crystal & symmetry & system & method & remark & result \\
\hline
zinc-blende AlAs & F-43m & Be on Al's site next to interstitial H, charge 0, atom: As with 1 H at 1.53 Å and 3 Al at 2.47 Å, 1.5 Å from the defect & HSE06 ΔSCF on r²SCAN geometries & such values missed their lab check; one k-point can split like atoms by about 0.3 eV & As 3d XPS chemical shift relative to the defect-free host 0.72 eV \\
Al₂O₃/As-terminated In₀.₅Ga₀.₅As(001) & - & As atom (bonded to 1 Ga at 2.42 Å, 2 Al at 2.45 to 2.63 Å and 1 In at 2.63 Å; 3.7 Å from the defect's centre; 1.0 Å into the In0.5Ga0.5As from the interface) at a regular As-As bond with added F (charge -1; 0.2 Å into the In0.5Ga0.5As from the interface) in a stack & PBEsol ΔSCF on HSE06 geometries & atoms' shifts narrowly missed their lab check; one small model of the interface; the alloy is an ordered stand-in; the passivant doesn't stay bonded at the defect & As 3d XPS peak shift towards higher binding energy from the mean peak position inside defect-free In₀.₅Ga₀.₅As -0.64 eV; initial-state contribution to the As 3d core-level shift relative to the mean line position inside defect-free In₀.₅Ga₀.₅As -0.77 eV; As 3d CLS, final-state term (zero at the mean line inside defect-free In₀.₅Ga₀.₅As) 0.13 eV \\
gallium arsenide GaAs & - & pair made of Zn replacing Ga and Te replacing As, charge 0, atom: As with 1 Zn at 2.41 Å and 3 Ga at 2.43 Å, 2.4 Å from the defect & r²SCAN ΔSCF & such values missed their lab check; one k-point can split like atoms by about 0.3 eV & As 3d XPS chemical shift relative to the defect-free host -0.26 eV; initial-state contribution to the As 3d core-level shift relative to the perfect crystal -0.30 eV; ΔE_B(As 3d) due to final-state effects (vs. the pristine host) 0.04 eV \\
CuAu-I ordered In₀.₅Ga₀.₅As & - & Pt replacing Ga, In and Ga in alternate (001) planes (the real alloy is mostly random), charge -1, atom: As with 1 Ga at 2.43 Å, 1 Pt at 2.43 Å and 2 In at 2.64 Å, 2.4 Å from the defect & PBEsol ΔSCF on r²SCAN geometries & such values missed their lab check; one k-point can split like atoms by about 0.3 eV & As 3d XPS chemical shift relative to the defect-free host -0.24 eV \\
4H-SiC & - & pair made of P replacing Si and As replacing Si, 4H polytype, charge 0, on the Si site with 4 C at 1.88 to 1.89 Å and the Si site with 4 C at 1.89 to 1.90 Å, atom: As with 4 C at 1.97 to 2.48 Å, part of the defect & PBEsol ΔSCF on r²SCAN geometries & such values missed their lab check & As 3d binding energy minus that of arsenic substituting for silicon in charge state +1 -1.93 eV \\